Simulation summary

With RPBE//r²SCAN+rVV10, we obtain for the etch step (*Si)SiCl3 + H2O(g) → *SiH + SiCl3(OH)(g) (H2O breaking the last Si-Si back bond) on Si(111), with one H on each top Si atom (1.15 nm² cell) (remark: not checked against measurements) an energy of adsorption before reaction (negative = favourable) of 0.07 eV, a relative energy of the separated products (separated reactants = 0) of -1.05 eV, an E(adsorbed products) − E(separated reactants) of -0.92 eV and an E_des of the gaseous product of -0.13 eV.
With rev-vdW-DF2//r²SCAN+rVV10, we obtain for the etch step (*O)3TiF + HCl(g) → (*O)2TiClF···*OH (HCl adding across the Ti-O back bond; Ti in place of the reacting Si atom) on single-silanol-terminated (101) surface of α-cristobalite SiO₂ with a hydroxyl density of 4.9 nm⁻² (1.63 nm² cell) (remark: not checked against measurements) an energy of adsorption before reaction (negative = favourable) of -0.47 eV, a ΔE (separated reactants → product) of -0.28 eV and a reaction energy from separated reactants to product at the most favorable site found of -0.65 eV.